Calculated properties

formula  symmetry  case  theory  remark  result
YAG (Y3Al5O12)  Ia-3d  Nb on Y's site  DD-RSH-CAM  -  300 K emission peak width (FWHM) for capture of a CBM electron by the +2 charge state 0.71 eV
Cl diffusion along the coincidence interface of Cu(111) with two sheets of 2H-MoS2  -  matched at 19:12 surface cells, rotated by 6.6°, MoS2 strained by -0.2% and -0.2%  rev-vdW-DF2  the same calculation in r2SCAN missed its lab check; an idealized interface  Q ∥ [1̄01] (incl. any defect formation) 1.00 eV; Q ∥ [12̄1] (incl. any defect formation) 1.00 eV; change in diffusion activation energy from bulk to boundary (direction of lowest activation energy) -0.38 eV; E_a,gb(min) − E_a,bulk + ΔE_seg -1.70 eV
Mo₂C  Pbcn  nitrogen interstitial migration, at rest N takes a site of C and pushes that atom out, in the fastest direction, along [001]  PBEsol + harmonic transition-state theory on rescaled r²SCAN geometries and vibrations  not checked against measurements; the lowest interstitial has a host atom off its site, which may take a high barrier to reach; in the undisturbed crystal it would dissolve less, bind to vacancies more strongly and perhaps move faster; one saddle of the network is mostly a move of host atoms, with an assumed prefactor; most of the impurity would be trapped at vacancies, so a measured diffusivity would be lower; reaching this path from the most stable site may cost more  log₁₀ D (D in m²/s) at 100 °C -29.4; log₁₀ D (D in m²/s) at 400 °C -19.2; log₁₀ D (D in m²/s) at 800 °C -14.5; diffusion E_a (local Arrhenius slope, 400 °C) 1.69 eV; log10 D_0 (D_0 in m²/s, T = 400 °C) -6.5
InP  F4̄3m  primary knock-on phosphorus atom, bonded to 4 In, 144-atom cell at 0 K, kicked about 3° off [110], 33° from pointing at a bonded neighbour, on a line that passes 0.2 Å from the P atom 4.2 Å ahead  r²SCAN molecular dynamics  -  maximum kinetic energy of any atom other than the PKA at a recoil energy of 6.91 eV 1.5 eV; maximum kinetic energy of any atom other than the PKA at a recoil energy of 8.29 eV 1.5 eV; maximum kinetic energy of any atom other than the PKA at a recoil energy of 9.95 eV 1.7 eV; maximum kinetic energy of any atom other than the PKA at a recoil energy of 11.9 eV 2.0 eV; maximum kinetic energy of any atom other than the PKA at a recoil energy of 14.3 eV 2.3 eV; maximum kinetic energy of any atom other than the PKA at a recoil energy of 17.2 eV 2.6 eV
cleavage by OH⁻ with N(CH₃)₄⁺ of the Si–N bond of Si(OSiH₃)₂(NH₂)–NHSiH₃, a silicon oxynitride cluster, in aqueous medium  -  3 further explicit waters, etchant at 1 mol/L, its parts already together, associative path  ωB97M-V/SMD//B3LYP-D4  this method missed its lab check; the change with temperature is unreliable; probably overstates the barrier, as another protonated group would leave first; ωB97M-V's Si-N barriers are far below those from measured etch rates  Δ‡G at 80 °C (greatest increase from the reactants or any preceding local minimum, counting those off the path) 55.9 kJ/mol; lg(k/s⁻¹) per bond from Eyring theory at 80 °C and c(preassociated etchant) = 1 mol/L 4.6
diamond (C)  -  O_{C}–Mg_{C} center, charge 0, C1 but nearly Cs symmetry  RPBE at r²SCAN's lattice  the ground state's spin is unsure  ⟨d(O–C)⟩ over 2 C neighbors of the defect O 1.432 Å
amorphous InGaO_x (In/Ga = 1/2)  -  Ga atom (bonded to 4 O; to 5 O without the defect; 3.70 Å from the defect) at interstitial H (charge +1; as a hydroxyl; nearest metals Ga at 2.4 Å, In at 2.6 Å, In at 2.7 Å, In at 2.9 Å and Ga at 3.1 Å)  LAK on r²SCAN geometries  such values missed their lab check; a learned potential made the glass  nuclear quadrupole coupling constant C_Q of ⁷¹Ga -12.9 MHz
clean Ru(0001)  -  band of the umbrella of CH3 bonded to C (2 modes per cell) at the reacting site after the step ZnEt* → Zn* + Et* (earlier: ZnEt2 dissociates at its bond to Et), 1.0 nm² cell  r²SCAN+rVV10  such values missed their lab check in r2SCAN+rVV10; the product may have lower forms  intensity-weighted mean harmonic frequency 1372 1/cm; harmonic wavenumber with deuterium substituted for hydrogen 1076 1/cm
gas-phase proton-transfer reaction Ir(CH₃O)₂F₄ + CH₃OH → Ir(CH₃O)₃F₃ + HF  -  -  transition-state theory with Eckart tunneling on r²SCAN-D4//ωB97X-D3(BJ)  the same calculation in ωB97M-V missed its lab check on rates; strong spin-orbit coupling is left out  log10 rate constant (cm3 molecule-1 s-1, 100 °C, high-P limit) -36.0; log10 rate constant (cm3 molecule-1 s-1, 200 °C, high-P limit) -31.2; log10 rate constant (cm3 molecule-1 s-1, 300 °C, high-P limit) -28.1; log10 rate constant (cm3 molecule-1 s-1, 400 °C, high-P limit) -25.9
polar Pca2₁ phase of HfO₂ with 6.25 cat.% Tm and compensating vacancies on 1.56% of O sites  -  stress-free, one quasi-random Hf30Tm2O63 cell, uniform polarization reversal through the tetragonal structure  r²SCAN+rVV10  this method missed its lab check; the tetragonal structure is distorted; real films switch at far lower fields  intrinsic coercive field from the maximum slope of the switching path, forward 16.8 MV/cm; theoretical intrinsic coercivity from the steepest slope of the polarization-reversal path, backward 13.2 MV/cm
gaseous Rh(CO)4  -  name: tetracarbonylrhodium  binary-encounter-Bethe (BEB) theory on G0W0 levels//ωB97X-D3(BJ)  not checked against measurements  total cross section for ionization by electron impact at 8 eV 0.0707 Å²; total cross section for ionization by electron impact at 10 eV 0.451 Å²; total cross section for ionization by electron impact at 12 eV 1.29 Å²; total cross section for ionization by electron impact at 15 eV 2.51 Å²; total cross section for ionization by electron impact at 20 eV 5.56 Å²; total cross section for ionization by electron impact at 30 eV 11.0 Å²
interstitial Ti atom in organosilicate glass (SiCOH) with 25% CH₂ bridges  -  mean over cells' lowest sites  r2SCAN meta-GGA  not checked against measurements; the glass is a bond-switching model; inside a band  E(3+/2+) - E_VBM -0.44 eV
reaction Al(N(CH3)2)3* → Al(N(CH3)2)2* + N(CH3)2* on Al-terminated θ-CuAl2(001) precovered with 3.3 (Cp) per nm²  -  1.83 nm² cell  r²SCAN+rVV10//rev-vdW-DF2  the same calculation in rev-vdW-DF2 missed its lab check on clean surfaces' barriers; the surface itself rearranges; the layer rearranges into a higher form than its reference, and a lower one may exist; the search may have missed a lower arrangement of the layer; it binds differently on the clean surface  change in transition-state energy from the clean surface, with both energies relative to the gas 2.73 eV
zinc-blende AlAs  F-43m  O on As's site next to interstitial H, charge +2, Cs symmetry, local vibrational mode: the 6th highest of 7, in a phonon gap  r2SCAN meta-GGA  its lab check passed, but had no case like this  harmonic wavenumber ν̃ 245 1/cm; harmonic frequency ω with the defect oxygen atom labeled as ¹⁸O instead of ¹⁶O 239 1/cm
gaseous MnCp(CO)2(NH3)  -  name: amminedicarbonyl(cyclopentadienyl)manganese  G0W0@ωB97X-D3(BJ)//ωB97X-D3(BJ)  not checked against measurements  binding energy of the occupied level numbered 1 from the HOMO, degenerate sets counted once 6.6 eV; binding energy of the occupied level numbered 2 from the HOMO, degenerate sets counted once 6.9 eV; binding energy of the occupied level numbered 3 from the HOMO, degenerate sets counted once 7.2 eV; binding energy of the occupied level numbered 4 from the HOMO, degenerate sets counted once 9.1 eV; binding energy of the occupied level numbered 5 from the HOMO, degenerate sets counted once 12.6 eV; binding energy of the occupied level numbered 6 from the HOMO, degenerate sets counted once 12.7 eV
clean Rh(111)  -  band of the antisymmetric C-H stretch of CH3 bonded to Al (2 modes per cell) at the reacting site after the step AlMe3 → AlMe2* + Me*, 1.0 nm² cell  r²SCAN+rVV10  the product may have lower forms  average length of the bonds undergoing the stretching vibration 1.095 Å; Cartesian interatomic force constant along the bond 30.1 eV/Å²
MoH2Cp2* → MoH2(Cp)* + (Cp)* on Mo(110) precovered with 6.8 O per nm²  -  1.75 nm² cell  RPBE//rev-vdW-DF2  the clean surface was searched harder than the layer  change in transition-state energy from the clean surface, with both energies relative to the gas 0.91 eV
H-terminated Si(110) (apart from the reaction site)  -  band of the Si-H stretch of SiH bonded to three Si (one mode per cell) at the reacting site before the step Cl* + H* → HCl(g) (at two top atoms that face each other across a trough (Ge-Cl and Ge-H)), 1.3 nm² cell  rev-vdW-DF2  -  band position (harmonic approximation) 2105 1/cm
a-SiO₂ surface at a coverage of 4.1 OH/nm²  -  band of the bend of CH bonded to two C and Ru (mixed with the C-C stretch of CH bonded to two C and Ru; the 3rd highest in wavenumber of 4 such; 2 modes per cell) at the reacting site before the step O-H* + O-Ru(C5H5)* → (O)2Ru* + CpH (earlier: RuCp2 binds at O-H and loses Cp as CpH), 1.5 nm² cell  r²SCAN+rVV10  not checked against measurements; one small patch, and a learned potential made the glass  out-of-plane IR intensity per cell 7.2 km/mol
w-AlN  -  Li_{Al}–Ca_{Al} center, charge 0, spin 1/2, about C1 symmetry, nucleus: Al with 4 N at 1.84 to 1.99 Å, 1.99 Å from the atom with the most spin  HSE06 hybrid DFT  the isotropic part lacks core polarization  aluminum-27 A-tensor principal value closest to zero -1.06 MHz; intermediate-magnitude principal component of A(²⁷Al) -6.30 MHz; largest-magnitude principal component of A(²⁷Al) -7.10 MHz
nonpolar orthorhombic HfO₂ (space group Pbcn) with Mg substituting 3.12% of the cations, 1.56% of the O sites vacant for charge compensation and a further 1.56% of the O sites vacant without compensation  -  stress-free, one quasi-random Hf31MgO62 cell  r2SCAN meta-GGA  not checked against measurements  shortest cell edge in the pseudocubic setting 4.906 Å; second-longest pseudocubic lattice parameter 5.215 Å; longest pseudocubic axis 5.721 Å
gaseous 2-C4F6  -  name: hexafluoro-2-butyne  binary-encounter-Bethe (BEB) theory on G0W0 levels//ωB97X-D3(BJ)  not checked against measurements  total cross section for ionization by electron impact at 15 eV 0.286 Å²; total cross section for ionization by electron impact at 20 eV 1.73 Å²; total cross section for ionization by electron impact at 30 eV 5.49 Å²; total cross section for ionization by electron impact at 50 eV 9.92 Å²; total cross section for ionization by electron impact at 70 eV 11.8 Å²; total cross section for ionization by electron impact at 100 eV 12.7 Å²
θ-Al₂O₃  C2/m  Mg_{Al}–Hf_{Al} center, charge +1, spin 1/2, on the Al site with 6 O at a mean 1.93 Å and the Al site with 6 O at a mean 1.93 Å, about C1 symmetry, nucleus: Hf with 6 O at 1.96 to 2.16 Å, part of the defect, 4.69 Å from the atom with the most spin  r²SCAN on HSE06 geometries  HSE06, which gave the structure, may spread the hole too far; the isotropic part lacks core polarization  Hf-177 isotropic HFCC -0.39 MHz; ¹⁷⁷Hf dipolar HFC A_dip (A∥ = A_iso + 2A_dip) 0.03 MHz
Cl atom loss from gaseous LaCl₃(CO) to form LaCl₂(CO)  -  -  r²SCAN-D4//ωB97X-D3(BJ)  not checked against measurements  bond cleavage energy at 0 K 4.69 eV